Simulation summary

According to DFT-HSE06, Tc substituting for Si (Tc$_{\mathrm{Si}}$) in alpha-quartz SiO$_{2}$ (P3$_{2}$21, No. 154) (lowest formation energy configuration for each q) (remark: the supercell may bias an open shell's anisotropy; not checked against measurements) has a minimum principal component of the elastic dipole tensor, charge state +1, Fermi level at the valence band maximum (positive for expansion) of -1.1 eV, an intermediate principal double-force moment of the defect (elastic dipole, positive = expansive), charge +1, Fermi level at the top of the valence band of 1.2 eV and a most positive principal value of the elastic dipole tensor for charge state +1, Fermi level pinned at the VBM (positive for an expansive defect) of 2.5 eV.